MACE-MPA-0 (machine-learned potential) gives PtIr3 (P2/m, monoclinic) a formation energy of 0.28 eV/atom. PET-OMAD-S (machine-learned potential) predicts that Ge6S5Se (P-3m1, trigonal) (remark: without LO-TO splitting) has a highest zone-center phonon of 242 cm-1. Experiment gives In2Ge2O7 (C2/m) a band gap of 4.43 eV. HSE06@PBE gives indium digermanate (Fd-3m, cubic) a calculated smallest direct gap of 3.080 eV. optB88-vdW predicts that a two-dimensional (2D) nanosheet of tantalum(IV) selenide has a density of states within about 0.2 eV of the Fermi level of 0.622 states/eV per atom. PBE gives L12 AlFe3 a lowest optical phonon at the zone centre (negative if imaginary) of 226.7 cm⁻¹. Experimentally, PbZr0.5Ti0.5O3 (alloy) has a bulk modulus of 76 GPa (ceramic, sample possibly porous). PET-OMat-S (machine-learned potential) gives lead zirconate titanate 50/50 (P4mm, tetragonal) a bulk modulus of 80 GPa. SevenNet-0 (machine-learned potential) gives ThLa (Pm-3m, cubic) (remark: without LO-TO splitting) a highest zone-center phonon of 31 cm-1. PBEsol gives NbMnB4 (Pmmm, orthorhombic) (uniaxially strained by +3% along [010]) a longest distance from Mn to its first shell of neighbours of 2.377 Å and a mean transverse strain of -0.489 %. PBEsol+D3 gives CdZnTe2 (R3m, rhombohedral) a lowest optical phonon at the zone centre (negative if imaginary) of 34.89 cm⁻¹. PBEsol gives a sheet of GeBiGaTe4 a mean distance to the nearest neighbour of 2.868 Å, a height between the outermost atoms of 10.64 Å, a lattice constant a of 4.127 Å and a mean distance from the Ga site to its 6 nearest neighbours of 2.860 Å. PBE predicts that ZrMn2Fe4Al6 (Immm, orthorhombic) has a largest spin moment on one atom of 2.360 μB. rev-vdW-DF2 gives Mo2SeTe3 (P3m1) (-0.5% biaxial strain in the (0001) plane) a lattice constant a of 3.461 Å, a lattice constant c of 13.93 Å, a density of 7.510 g/cm³, a mean distance to the nearest neighbour of 2.665 Å, a shortest distance from Te to its first shell of neighbours of 2.715 Å and a longest distance from Te to its first shell of neighbours of 2.727 Å. MACE-MPA-0 (machine-learned potential) gives Pb3Ti2SnO9 (Cm, monoclinic) (uniaxially strained by -2% along [001]) a volume of 14.6 Å³/atom. LDA predicts that K5AuPBi (P6_3mc, hexagonal) has a volume of 33.8 Å³/atom. PBEsol gives a two-dimensional (2D) nanosheet of Bi2STe2 a mean distance to the nearest neighbour of 2.955 Å, a height between the outermost atoms of 7.247 Å, a lattice constant a of 4.231 Å and a mean distance from the Bi site to its first shell of neighbours of 2.998 Å. PBEsol gives Cu2ScGaO4 (P-3m1, trigonal) a shear modulus (Hill average) of 51.53 GPa, a Young's modulus (Hill average) of 139.4 GPa, an elastic constant C11 of 220.8 GPa, an elastic constant C12 of 82.43 GPa and an elastic constant C13 of 111.9 GPa. PET-OMat-S (machine-learned potential) gives AuCuSnBi (Pmm2) a volume of 23.0 Å³/atom. MACE-MPA-0 (machine-learned potential) predicts that EuZrO2S (P4/mmm, tetragonal) has a shear modulus (Hill average) of 46.29 GPa, a Young's modulus (Hill average) of 117.2 GPa, an elastic constant C11 of 258.5 GPa, an elastic constant C12 of 83.39 GPa, an elastic constant C13 of 30.16 GPa and an elastic constant C33 of 81.90 GPa. PBE gives C54 titanium disilicide (biaxially strained by +3% in the (010) plane) a longest distance from Ti to its first shell of neighbours of 2.815 Å and a strain normal to the (010) plane of -0.471 %. rev-vdW-DF2 gives SnGeN2 (P-6m2, hexagonal) a volume of 15.9 Å³/atom. PBE gives Mg2Sn3O5 (R3m) a density of 4.878 g/cm³, a mean distance to the nearest neighbour of 2.118 Å, a lattice constant a of 3.331 Å, a lattice constant c of 51.50 Å and a mean distance from the Sn site to its 4 nearest neighbours of 2.395 Å. r2SCAN gives MnFePd6 (Fm-3m, cubic) an elastic constant C44 of 91.83 GPa, a largest spin moment on one atom of 4.159 μB, a Poisson's ratio (Hill average) of 0.333, a longitudinal speed of sound in a polycrystal of 4.968 km/s, a transverse speed of sound in a polycrystal of 2.485 km/s and an elastic Debye temperature of 339.7 K. PBEsol predicts that SnGeTe2 (P4/mmm, tetragonal) (biaxially strained by +2% in the (100) plane) has a lowest optical phonon at the zone centre (negative if imaginary) of -100.2 cm⁻¹. PBEsol gives KCrAs2O7 (C2, monoclinic) (biaxially strained by -1.5% in the (001) plane) (remark: doubtful: the cells may differ in a second way, such as a distortion that only some of them made, so their differences needn't come from the stated change) a lattice constant a of 7.475 Å, a lattice constant c of 7.336 Å, a density of 2.974 g/cm³, a mean distance to the nearest neighbour of 1.821 Å, a shortest distance from O to its first shell of neighbours of 1.695 Å and a longest distance from O to its first shell of neighbours of 1.787 Å.